A C atom (in C2H5O2; bonded to H, 2 O and C) of reacted acetic acid (turned into C2H5O2 (with H from the slab, on Si)) on α-cristobalite SiO<sub>2</sub>(101) slab with Si-H coverage of 4.9/nm² (coverage 0.61 per nm²) was studied in r²SCAN on r²SCAN+rVV10 geometries (remark: other products may be lower), where its ground-state partial charge on C from Bader analysis equals 1.08 e, its q<sub>Bader</sub>(C) with the core hole (hole charge included) equals -0.04 e and its screening electrons gained by the adsorbate with the core hole (Bader count, which overstates charge transfer) equals 0.11. Within optB88-vdW//rev-vdW-DF2, Al(iPr-amd)(CH3) adsorbed on Al-terminated Ni2Al3(10-11) (iPr-amd: N,N'-diisopropylacetamidinate) (remark: the same calculation in rev-vdW-DF2 missed its lab check) is found to have a formation energy w.r.t. Al(s) + CH<sub>4</sub>(g) + NH<sub>3</sub>(g) + H<sub>2</sub>(g) of 3.83 eV. substitutional Si on the C site near the interface of nitrided SiO<sub>2</sub> on 4H-SiC(11-20) (2.1 Å into the 4H-SiC from interface 2, at a site bonded to 4 Si) was studied in hybrid DFT (HSE06) (remark: one site in one model; this method missed its lab check), where its E<sub>opt</sub>(+1 → 0) above E<sub>V</sub> of 4H-SiC equals 0.96 eV, its lattice relaxation energy following the vertical +1 → 0 transition equals 0.68 eV, its E<sub>opt</sub>(0 → +1) above E<sub>V</sub> of 4H-SiC equals -0.15 eV, its lattice relaxation energy following the vertical 0 → +1 transition equals 0.43 eV and its ΔQ = (Σ m<sub>i</sub> ΔR_i²)^½ between charge states +1 and 0 equals 1.5 amu^½ Å. Nitrogen on a lattice site adjacent to platinum on a lattice site in diamond cubic elemental silicon (Fd-3m) (net spin 0 μB at charge +1 and 1 μB at charge 0) was studied in hybrid DFT (HSE06) (remark: one charge is never the lowest (negative U)), where its ΔQ in the one-dimensional configuration coordinate diagram (+1/0) equals 1.43 amu^½ Å and its ΔR<sub>max</sub> between charge states +1 and 0 equals 0.09 Å. Within RPBE//rev-vdW-DF2, the reaction Ru(EtCp)2* + O* → Ru(cyclo[C(CH2CH3)CCHCHCH])(EtCp)* + OH* on Ru(10-15) precovered with 5.9 O per nm² (1.69 nm² cell) (remark: the layer rearranges into a higher form than its reference, and a lower one may exist; an adsorbate's ring lies on the surface, and has nearly left its metal; an adsorbed state may be short-lived; the search may have missed a lower arrangement of the layer) is found to have a ΔE‡ from the separately adsorbed reactants of 2.19 eV. Within RPBE on rescaled rev-vdW-DF2 geometries, subsurface interstitial O under the Al-terminated NiAl(100) surface (the most weakly bound atom of an adsorbed layer of 10.6 O atoms/nm² (7 per cell), with the others left on the surface, most stable site 2.15 to 4.3 Å deep) (remark: the same calculation in rev-vdW-DF2 missed its lab check on pure metals; the layer reconstructs the surface, and other reconstructions may be lower; a whole plane shifted sideways, so it may depend on the slab's size; metastable, as a structure with another adatom moved lies lower; reference state: metastable, as a structure with a displaced host atom lies lower) is found to have a relative energy (on-surface oxygen taken as zero) of 3.07 eV. Within r²SCAN+rVV10, the reaction W-O + HF → W-F + H-O of one molecule with one W-O bond in WO<sub>3</sub> in the amorphous state (at one 1.71 Å bond picked for a low transition state, with the attacked W bonded to 5 O, and the leaving O to 1 W, before the molecule comes) (remark: a learned potential made the glass; its cells are open ones, with large voids) is found to have a partial charge of the attacked tungsten from Bader analysis of 2.94 e and a Bader charge q(O) of the leaving atom of -0.83 e. Within rev-vdW-DF2//r²SCAN+rVV10, the reaction Hf* + F* + C2H6(g) → Hf(C2H5)* + HF(g) at a top Hf atom (originally bonded to 6 F) on HfOF<sub>2</sub> (amorphous) (1.39 nm² cell) (remark: not checked against measurements; a state may be metastable; one site of one small amorphous model) is found to have a ΔE of ligand uptake of 2.36 eV. Within DFT (PBEsol), the band of the twist of CH2 bonded to C and Ir (mixed with the bend of CH bonded to two C, Ir and Pt; one mode per cell) at the reacting site after the step Pt(MeCp)Me3 → C9H15Pt* + H* (Pt(MeCp)Me3 dissociates at a C-H bond of the ring's methyl) on bare Ir(111) surface (1.0 nm² cell) (remark: such values missed their lab check in r2SCAN+rVV10; the product may have lower forms) is found to have a harmonic vibrational frequency of 979 1/cm. An As atom (bonded to 3 Ga at 2.42 to 2.46 Å; 0.0 Å from the defect's centre; 0.7 Å into the GaAs from the interface) at an As dangling bond (backed by three Ga) (charge -1; 0.7 Å into the GaAs from the interface) in a stack of HfO<sub>2</sub> layer on the (110) surface of GaAs was studied in r²SCAN ΔSCF on HSE06 geometries (remark: atoms' shifts narrowly missed their lab check; one small model of the interface), where its As 3d binding energy shift referenced to the average in the interior of defect-free GaAs equals -0.74 eV. Chromium replacing silicon in zinc-blende Si<sub>0.5</sub>Ge<sub>0.5</sub> (F-43m) (an ordered alloy, charge 0, spin 1, about Td symmetry, nucleus: Ge with 4 Si at 2.40 Å, 6.05 Å from the atom with the most spin, mean of 12 alike) was studied in PBEsol on HSE06 geometries (remark: may be spin-contaminated), where its Voronoi spin population of the atom equals -0.011 electrons. an excess argon atom in a-TiN (mean over cells, no tunneling) was studied in r²SCAN + harmonic transition-state theory (remark: not checked against measurements; the glass itself settled at a site, which makes this unsure; a most stable site has a host atom moved to another place, and a lower one may have been missed; mostly host atoms move at a saddle, so the prefactor is poor; leaves out a cell with no converged saddle; for H in metallic glasses such barriers are mostly above the measured ones; a learned potential made the glass; may be off by several orders of magnitude), where its log10 of the diffusion coefficient in m²/s at 25 °C equals -97.4, its log10 of the diffusion coefficient in m²/s at 100 °C equals -79.3 and its log10 of the diffusion coefficient in m²/s at 400 °C equals -47.2. Within HSE06 on r²SCAN geometries, Si_Sb at the Ga core of the 90° Shockley partial dislocation in gallium(III) antimonide (F-43m) (Burgers vector 1/6⟨112⟩, line along ⟨110⟩, glide plane (111), core structure: glide set, with the double-period reconstruction, one defect per 17.3 Å of line) (remark: not checked against measurements; an electronic state is unsure) is found to have an equilibrium charge state q at the dislocation core for E<sub>F</sub> = E<sub>VBM</sub> + E<sub>g</sub>/2 of -1 e and a ground-state charge of the defect in bulk material away from the dislocation, E<sub>F</sub> at the middle of the band gap of -1 e. Zinc replacing carbon in zirconium(IV) carbide (Fm-3m) was studied in DFT (r2SCAN), where its Bader charge on Zn equals -0.76 e, its Zn site moment, m(Zn) equals 0 μ_B, its relaxation volume equals 11.5 Å^3 and its minimum Zn-Zr distance equals 2.56 Å. the aqueous oxidation of the Si-P bond of SiH2(OH)-PH2 (a cluster model of phosphorus-doped silicon) by H2O2 with HF (3 further explicit waters, etchant at 1 mol/L, its parts already together, multistep oxidation) was studied in r²SCAN-D4/SMD//B3LYP-D4 (remark: this method missed its lab check), where its G<sub>rel</sub> of the reactant complex (RC) at 25 °C, with the infinitely separated reactants set to zero equals 16.8 kJ/mol, its ΔG<sub>TS1</sub> vs. isolated reactants (Si–O bond making plus 2 H transfers, T = 25 °C) equals 39.1 kJ/mol, its relative Gibbs energy of the intermediate adduct (25 °C, separated reactants taken as zero) equals 44.7 kJ/mol, its Gibbs free energy of TS2 relative to the free reactants at 25 °C (P–O forms, Si–P breaks, O–O breaks and 3 H transfers) equals 48.8 kJ/mol and its ΔG(separated reactants → product complex) at 25 °C equals -420.6 kJ/mol. Within DFT (PBEsol), Sn at the coincidence-site interface formed by joining Cu(111) to W(110) (one solute atom per 1.11 nm², matched at 10:8 surface cells, rotated by 5.3°, W strained by -0.3% and -2.3%) (remark: the same calculation in r2SCAN missed its lab check; an idealized interface, with no sites tried inside the W; the conductor would break within itself first) is found to have a Rice-Wang strengthening energy per solute atom (positive = strengthening, negative = embrittling), solute remaining on the Cu surface of -1.27 eV. Within LAK on r²SCAN geometries, an O atom (bonded to 1 In and 2 Ga; 3.17 Å from the defect) at interstitial H (charge +1; as a hydroxyl; nearest metals Ga at 2.3 Å, Ga at 2.5 Å, In at 2.8 Å, Ga at 2.8 Å and In at 3.3 Å) in amorphous In-Ga oxide (In:Ga = 1:5) (remark: such values missed their lab check; a learned potential made the glass; includes a lasting rearrangement of the glass) is found to have a ¹⁷O QCC (C_Q) of 5.77 MHz. Ag in place of one Si atom in the top plane of the Mo/Si-terminated tetragonal MoSi2(110) surface was studied in r²SCAN+rVV10 on rescaled rev-vdW-DF2 geometries (remark: the same calculation in rev-vdW-DF2 missed its lab check on pure metals), where its substitutional energy of Ag at the Si site (μ_Ag and μ_Si from the pure solids) equals 0.77 eV. an added Ga atom in a-Ni<sub>60</sub>Nb<sub>40</sub> (relaxed from the largest voids, mean over sites) was studied in DFT (r2SCAN) (remark: not checked against measurements; a learned potential made the glass), where its solution energy relative to bulk Ga equals -0.11 eV and its transition-state solution energy for the easiest hop, relative to bulk gallium equals 1.08 eV. Within PBEsol on r²SCAN geometries, an added In atom in a-Ru<sub>72</sub>B<sub>28</sub> (relaxed from the largest voids, mean over sites) (remark: not checked against measurements; a learned potential made the glass) is found to have a solution energy relative to bulk In of 1.59 eV. Within DFT (r2SCAN), titanium replacing silicon adjacent to a fluorine interstitial in 4H-carborundum (4H polytype, charge +1, on the Si site with 4 C at 1.88 to 1.89 Å, atom: Ti with 1 F at 1.86 Å, 4 C at 1.99 to 2.11 Å and 3 Si at 2.55 Å, part of the defect) is found to have a ground-state q<sub>Bader</sub>(Ti) of 1.75 e. Germanium replacing silicon adjacent to a hydrogen interstitial in beta-trisilicon tetranitride (net spin 1 μB at charge 0 and 0 μB at charge -1) was studied in HISS (remark: it has rearranged away from the named sites; one charge is never the lowest (negative U); such values missed their lab check), where its vertical photoluminescence energy for electron capture at charge 0 equals 2.41 eV, its vertical optical transition energy for electron ionization at q = -1 equals 4.83 eV, its classical (Franck-Condon) emission energy for radiative hole capture at charge -1 equals 1.80 eV and its E<sub>opt</sub> (vertical), hole photoionization to the valence band from charge 0 equals 4.21 eV. Within HISS, hydrogen-occupied oxygen vacancy (one H) in a-In-Sn-Zn-O, metal atomic ratio In:Sn:Zn = 4:1:1 (mean over sites, Fermi level at the conduction band minimum, against ½O2 and ½H2) (remark: a learned potential made the glass; not checked against measurements; some of its traps are shallow in r2SCAN, and may ionise in a larger cell; at some sites another trap is over 1 eV lower) is found to have a formation energy in charge state -1 of 4.77 eV. The reaction O-H* + SnBr4 → O-SnBr3* + HBr (first ligand exchange) on hydroxylated rutile SnO2(110), with 4.7 terminal OH and 4.7 bridging OH per nm² (1.29 nm² cell) was studied in r²SCAN+rVV10 (remark: sensitive to the slab's thickness), where its ZPE correction to the activation barrier, relative to the adsorbed state equals -0.13 eV, its zero-point vibrational energy (ZPVE) correction to the TS energy, relative to the separated reactants equals -0.10 eV, its zero-point correction to E<sub>ads</sub> before reaction equals 0.02 eV and its zero-point energy correction to the reaction energy from the separated reactants to the separated products equals -0.14 eV.